Simulation summary

At the r²SCAN (on a learned potential's structures, which DFT didn't relax again where its forces were small, with any size correction from that potential's own relaxations) level, beta-monocalcium silicate in No. 2 (remark: here with no correction for the supercell's size) shows an E_m (Cu_i, lowest-barrier path) of 0.875 eV.
According to r²SCAN+U (on a learned potential's structures, which DFT didn't relax again where its forces were small, with any size correction from that potential's own relaxations), MnGeO4 in No. 109 has an E_m (Cu_i, lowest-barrier path) of 0.287 eV.
At the r²SCAN (on a learned potential's structures, which DFT didn't relax again where its forces were small, with any size correction from that potential's own relaxations) level, InAlO3 in No. 194 shows an E_m (Cu_i, lowest-barrier path) of 0.213 eV.
According to r²SCAN (on a learned potential's structures, which DFT didn't relax again where its forces were small, with any size correction from that potential's own relaxations), Ba3W2O9 in R-3c has an E_m (Cu_i, lowest-barrier path) of 0.737 eV.
At the r²SCAN (on a learned potential's structures, which DFT didn't relax again where its forces were small, with any size correction from that potential's own relaxations) level, geikielite (magnesium titanium trioxide) shows an E_m (Cu_i, lowest-barrier path) of 1.654 eV.
At the r²SCAN (on a learned potential's structures, which DFT didn't relax again where its forces were small, with any size correction from that potential's own relaxations) level, BiInO4 in I41md (ion: Cu, by: interstitial, directions: 1) shows an E_m (Cu_i, lowest-barrier path) of 0.191 eV.
At the r²SCAN (on a learned potential's structures, which DFT didn't relax again where its forces were small, with any size correction from that potential's own relaxations) level, Ba3In2O6 in No. 26 (remark: here with no correction for the supercell's size) shows an E_m (Cu_i, lowest-barrier path) of 1.501 eV.
At the r²SCAN (on a learned potential's structures, which DFT didn't relax again where its forces were small, with any size correction from that potential's own relaxations) level, BaGd2ZnO5 in No. 62 (remark: here with no correction for the supercell's size) shows an E_m (Cu_i, lowest-barrier path) of 0.449 eV.
At the r²SCAN (on a learned potential's structures, which DFT didn't relax again where its forces were small, with any size correction from that potential's own relaxations) level, orthorhombic CaZrO3 in Pnma shows an E_m (Cu_i, lowest-barrier path) of 0.475 eV.
According to r²SCAN (on a learned potential's structures, which DFT didn't relax again where its forces were small, with any size correction from that potential's own relaxations), Mg2ZnO3 in No. 164 (remark: here with no correction for the supercell's size) has an E_m (Cu_i, lowest-barrier path) of 0.135 eV.
According to r²SCAN (on a learned potential's structures, which DFT didn't relax again where its forces were small, with any size correction from that potential's own relaxations), gadolinium aluminum garnet (Gd3Al5O12) has an E_m (Cu_i, lowest-barrier path) of 0.35 eV.
At the r²SCAN (on a learned potential's structures, which DFT didn't relax again where its forces were small, with any size correction from that potential's own relaxations) level, magnesium aluminium oxide spinel (ion: Cu, by: interstitial, directions: 1) shows an E_m (Cu_i, lowest-barrier path) of 0.18 eV.